Calculated properties

1. clean Ru(0001) surface, band of the antisymmetric deformation of CH3 bonded to N (the lower in wavenumber of 2 such; 2 modes per cell) at the reacting site before the step NMe2* + H* → HNMe2 (earlier: HNMe2 dissociates at a bond to H), 1.0 nm² cell: r²SCAN+rVV10 (remark: such values missed their lab check in r2SCAN+rVV10) lowest harmonic normal-mode frequency within the band 1361 cm⁻¹, ν̃_harm of the band's highest-wavenumber component 1382 cm⁻¹
2. GaN:Si (P63mc, [Si] = 1.2×10²¹ cm⁻³, 2.78% of N sites), periodic array of neutral dopants, at the undoped r2SCAN lattice, no spin-orbit coupling: HSE06 on r²SCAN geometries (remark: not checked against measurements; the valence band edge is ill-defined) computed mean energy of the lowest majority-spin impurity band in the gap (above the valence band edge) 0.36 eV, computed bottom of the lowest majority-spin impurity band in the gap (above the valence band edge) 0.27 eV, computed top of the lowest majority-spin impurity band in the gap (above the valence band edge) 0.71 eV, occupancy f of the lowest majority-spin impurity band (IB) in the gap 100 %, share on Si of the lowest majority-spin impurity band in the gap 24 %, share on Si's neighbors of the lowest majority-spin impurity band in the gap 30 %
3. the gas-phase reaction MoOF4 + cyclo[NHSiH2NHSiH2] → Mo(cyclo[NSiH2NHSiH2])(OH)F4, second reactant: a molecular model of a silazane ring of two Si; surface modeled: silicon nitride: ωB97M-V//ωB97X-D3(BJ) Eckart transmission coefficient for the highest-energy transition state at 100 °C 2.5, Eckart transmission coefficient for the highest-energy transition state at 200 °C 1.7, Eckart transmission coefficient for the highest-energy transition state at 300 °C 1.4, Eckart transmission coefficient for the highest-energy transition state at 400 °C 1.3
4. reduced-density amorphous InGaZnO4 (ρ = 4.75 g cm⁻³), In atom (bonded to 5 O at 2.05 to 2.60 Å), defect-free, quenched sample 7: r²SCAN (remark: such values missed their lab check, which had only other elements; a learned potential made the glass) indium-115 quadrupolar coupling C_Q -138 MHz, electric field gradient asymmetry parameter 0.29
5. clean Mo(110) surface, bis(diethylamino)silane adsorbed on a full inhibitor layer of butanethiol (bound by BuSH → C4H9S* + ½ H2; 5.9 per nm²), less one molecule per cell,, 1.54 nm² cell, gas at 10 Pa: transition-state theory on r²SCAN+rVV10 (remark: not checked against measurements; with estimated vibrations) base-10 logarithm of the equilibrium fractional coverage of the intact adsorbate at 250 °C, without reactions -11.2
6. single gas-phase pair of neutral Sr and Xe atoms, lowest electronic state found, head-on collision, by centre-of-mass energy: scalar-relativistic PBE0 (remark: not checked against measurements) minimum interatomic separation R_min in a collision at 1 eV 2.831 Å, minimum interatomic separation R_min in a collision at 3 eV 2.432 Å, minimum interatomic separation R_min in a collision at 10 eV 2.032 Å, minimum interatomic separation R_min in a collision at 30 eV 1.677 Å, minimum interatomic separation R_min in a collision at 100 eV 1.291 Å, minimum interatomic separation R_min in a collision at 300 eV 0.974 Å
7. β-silicon nitride, silicon-site osmium (Os_Si), net spin 1 μB at charge -1 and 0 μB at charge -2, in a metastable form at charge -2: r²SCAN (remark: one charge is never the lowest (negative U); a lower electronic state was found) mass-weighted structural difference ΔQ = (Σ mi ΔR_i²)^½ between charge states -1 and -2 2.57 amu^½ Å, largest atomic displacement between the -1 and -2 charge states 0.15 Å
8. amorphous In-Zn mixed oxide with a molar In-to-Zn ratio of 1:1, O atom (bonded to 2 In and 3 Zn at 1.96 to 2.45 Å), defect-free, quenched sample 1: r²SCAN with semicore states (remark: such values missed their lab check; a learned potential made the glass) ¹⁷O QCC (C_Q) 1.31 MHz
9. GaNi2Y2 [Immm], r2SCAN structure, axes a < b < c: LAK + Boltzmann transport with a constant mean free path (remark: the same calculation in r2SCAN missed its lab check; a component's sign depends on the scattering that is assumed; so anisotropic that a polycrystal's value can lie far from the mean) low-field Hall coefficient R0 for H ∥ a at T = 295 K -0.540 ×10⁻¹⁰ m³/C, ordinary RH at 295 K (H ∥ b, low-field limit, negative if electron-like) 3.24 ×10⁻¹⁰ m³/C, ordinary weak-field Hall coefficient at 295 K with the field along the c axis (negative for electron-like carriers) 4.96 ×10⁻¹⁰ m³/C, orientation-averaged normal Hall coefficient at 295 K (low field, negative for n-type conduction) 2.55 ×10⁻¹⁰ m³/C
10. fluorinated wurtzite ZnO(10-10), with 11.9 F per nm², top Zn atom (originally bonded to 4 F and 1 O) carrying 2 SCH3 (the surface has 2 F fewer), 1.34 nm² cell: r²SCAN+rVV10 (remark: the surface is metastable, as it has a lower form) Bader atomic charge of Zn 1.14 e, Q_Bader(ligands, total) -0.74 e, outward relaxation of the Zn atom 0.24 Å, minimum Zn-surface bond length 2.01 Å, residual coordination number of the Zn atom to the surface 2
11. an O vacancy holding one H in amorphous Ga-Zn oxide (Ga:Zn = 1:2), Fermi level at the conduction band minimum, against ½O2 and ½H2: HISS (remark: a learned potential made the glass; not checked against measurements) site-to-site variation (standard deviation) of ΔHf for the defect with charge +1 0.41 eV
12. non-defect Al-O bond near the interface of a-InGa3Zn2O8 covered by a-Al2O3, 0.1 Å into the amorphous InGa3Zn2O8 from interface 1, total charge 0, reaction: among the atoms of Al-O + H2, a step that breaks In-O and H-H and forms In-H, Zn-O and O-H: r²SCAN (remark: one path at one site in one model; not checked against measurements) initial-state energy relative to the isolated neutral site and gas-phase H2 1.25 eV, FS energy referenced to the separated reactants, neutral site and gas-phase H2 2.17 eV
13. intermediate in the aqueous cleavage of the Si-O bond of Si(OH)3-OSO2OH (a cluster model of SiO2 in sulfuric acid) by OH⁻, 3 further explicit waters, etchant at 1 mol/L, associative path; at this point: adduct: ωB97M-V/SMD//B3LYP-D4 Si-O Wiberg bond order (bond to the leaving group) 0.50, intrinsic atomic orbital (IAO) charge on the Si center 1.88 e, charge of the departing O atom in the intrinsic atomic orbital basis -0.96 e
14. α-cristobalite SiO2(101) with 4.9 single silanols per nm², Hf atom (in C10H18HfNO; bonded to O, N and 5 C, and to O of the surface) of the adsorbed product of the step O-Hf(C5H5)(NMe2)2* + iPrOH → O-Hf(C5H5)(NMe2)(OiPr)* + HNMe2 (earlier: HfCp(NMe2)3 binds at O-H and loses NMe2 as HNMe2), coverage 0.61 per nm²: r²SCAN ΔSCF on r²SCAN+rVV10 geometries (remark: its lab check passed, but had no case like this; its calibration, in a metal, may not carry over; the product may have lower forms; less sure for a transition metal in a compound) Hf 4f7/2 XPS binding energy referred to the vacuum level of the surface before adsorption and calibrated to a single measured peak 21.48 eV
15. SiH2I adsorbed on Ni/Si-terminated NiSi(010) (axes b < a < c): RPBE//rev-vdW-DF2 (remark: the same calculation in rev-vdW-DF2 missed its lab check) ΔE_form with SiH4, HI and H2 gases as the energy reference -1.04 eV
16. amorphous InGaZnO_x (In/Ga/Zn molar ratio 3/1/1), O atom (bonded to 2 In, 1 Ga and 1 Zn; 3.92 Å from the defect) at interstitial H (charge +1; as a hydroxyl; nearest metals In at 2.6 Å, In at 2.6 Å, In at 3.0 Å, Ga at 3.2 Å and In at 3.8 Å): LAK on r²SCAN geometries (remark: such values missed their lab check; a learned potential made the glass) ¹⁷O QCC (C_Q) 1.69 MHz